Computed values

1. Ti3Re3BeSi2 (space group P-62m): anisotropic Eliashberg theory in PBEsol superconducting temperature by anisotropic Eliashberg theory 1.9 K
2. LiCu2P2 (space group I4/mmm): anisotropic Eliashberg theory in PBEsol superconducting temperature by anisotropic Eliashberg theory 0.0 K
3. LiHfRh2 (space group Fm-3m): anisotropic Eliashberg theory in PBEsol superconducting temperature by anisotropic Eliashberg theory 0.0 K
4. CuAuBe2 (space group Fm-3m): anisotropic Eliashberg theory in PBEsol superconducting temperature by anisotropic Eliashberg theory 0.9 K
5. CaAl4 (space group I4/mmm): anisotropic Eliashberg theory in PBEsol superconducting temperature by anisotropic Eliashberg theory 0.6 K
6. L12 TiIr3 (space group Pm-3m): anisotropic Eliashberg theory in PBEsol superconducting temperature by anisotropic Eliashberg theory 0.4 K
7. CsCl-type ThBi: anisotropic Eliashberg theory in PBEsol superconducting temperature by anisotropic Eliashberg theory 4.0 K
8. YZr2 (space group P6/mmm): anisotropic Eliashberg theory in PBEsol superconducting temperature by anisotropic Eliashberg theory 3.8 K
9. ScRu2In (space group Fm-3m): anisotropic Eliashberg theory in PBEsol superconducting temperature by anisotropic Eliashberg theory 4.7 K
10. SrPt3P (space group I4mm): anisotropic Eliashberg theory in PBEsol superconducting temperature by anisotropic Eliashberg theory 4.2 K; vs experimental value: SrPt3P (antiperovskite-based tetragonal, P4/nmm): superconducting temperature = 8.4 K
11. CaRh6SiP3 (space group P-6m2): anisotropic Eliashberg theory in PBEsol superconducting temperature by anisotropic Eliashberg theory 0.1 K
12. Sc2TcRh (space group Fm-3m): anisotropic Eliashberg theory in PBEsol superconducting temperature by anisotropic Eliashberg theory 0.7 K
13. SrRh3As (space group P4mm): anisotropic Eliashberg theory in PBEsol superconducting temperature by anisotropic Eliashberg theory 0.8 K
14. Sr2Hg (space group P4/mmm): anisotropic Eliashberg theory in PBEsol superconducting temperature by anisotropic Eliashberg theory 0.0 K
15. AgInSe2 (space group R-3m): anisotropic Eliashberg theory in PBEsol superconducting temperature by anisotropic Eliashberg theory 4.7 K
16. Sr3Al4Si2 (space group P-3m1): anisotropic Eliashberg theory in PBEsol superconducting temperature by anisotropic Eliashberg theory 2.2 K
17. Zr4Ga3Ge (space group Pmm2): anisotropic Eliashberg theory in PBEsol superconducting temperature by anisotropic Eliashberg theory 0.0 K
18. Sc3TlN (space group Pm-3m): anisotropic Eliashberg theory in PBEsol superconducting temperature by anisotropic Eliashberg theory 0.0 K
19. LiRh6SiP3 (space group P-6m2): anisotropic Eliashberg theory in PBEsol superconducting temperature by anisotropic Eliashberg theory 0.7 K
20. Mg2RhH6 (space group Fm-3m): anisotropic Eliashberg theory in PBEsol superconducting temperature by anisotropic Eliashberg theory 70.4 K
21. Zr2RhH2 (space group I4/mmm): anisotropic Eliashberg theory in PBEsol superconducting temperature by anisotropic Eliashberg theory 3.8 K
22. TiCuAuZn (space group F-43m): anisotropic Eliashberg theory in PBEsol superconducting temperature by anisotropic Eliashberg theory 0.5 K
23. LaAl3 (space group Pm-3m): anisotropic Eliashberg theory in PBEsol superconducting temperature by anisotropic Eliashberg theory 0.8 K
24. La3Mg (space group Pm-3m): anisotropic Eliashberg theory in PBEsol superconducting temperature by anisotropic Eliashberg theory 6.6 K
25. Mo3Re (space group Pm-3n): anisotropic Eliashberg theory in PBEsol superconducting temperature by anisotropic Eliashberg theory 7.8 K; vs experimental value: superconducting temperature = 15 K (A15)
26. BaTl3 (space group P63/mmc): anisotropic Eliashberg theory in PBEsol superconducting temperature by anisotropic Eliashberg theory 2.0 K
27. PtCdSb (space group F-43m): anisotropic Eliashberg theory in PBEsol superconducting temperature by anisotropic Eliashberg theory 0.2 K
28. antifluorite Rh2P: anisotropic Eliashberg theory in PBEsol superconducting temperature by anisotropic Eliashberg theory 0.0 K; vs experimental value: superconducting temperature = 1.3 K (C1, formula printed as PRh2)
29. ZrRuSb (space group F-43m): anisotropic Eliashberg theory in PBEsol superconducting temperature by anisotropic Eliashberg theory 6.0 K
30. CuZnSb (space group F-43m): anisotropic Eliashberg theory in PBEsol superconducting temperature by anisotropic Eliashberg theory 0.3 K
31. BaMgSiH (space group P4/nmm): anisotropic Eliashberg theory in PBEsol superconducting temperature by anisotropic Eliashberg theory 1.3 K
32. MoAlSi (space group Fdd2): anisotropic Eliashberg theory in PBEsol superconducting temperature by anisotropic Eliashberg theory 0.0 K